1. K2Ca2(SO4)3 (space group P213): r2SCAN average Bader volume per K atom 20.9 Å^3, average Bader volume per Ca atom 12.2 Å^3, average Bader volume per S atom 3.5 Å^3, average Bader volume per O atom 17.5 Å^3
2. NiRuAl₂ (space group P4/mmm): r2SCAN principal component of the electric field gradient at the nickel site 0.99 ×10²¹ V/m², η of the EFG at Ni 0.00, Ni NQCC (absolute value) 3.87 MHz, highest pure quadrupole resonance frequency of nickel 1.94 MHz, principal component of the electric field gradient at the ruthenium site -0.74 ×10²¹ V/m², η of the EFG at Ru 0.00
3. C₁₇H₁₉NO₃ (space group P2₁): r2SCAN+rVV10 energy above the hull (EAH) 182 meV per atom, energy of cohesion 4.90 eV per atom, ρ 1.36 g/cm³
4. Y₂ScPtGa₃Ge₂ (space group Amm2): r2SCAN volume-normalised absorption cross-section of a small spherical particle in water over 400–700 nm 11 μm²/μm³, volume-normalised absorption cross-section of a small spherical particle in water over 700–1350 nm 4.1 μm²/μm³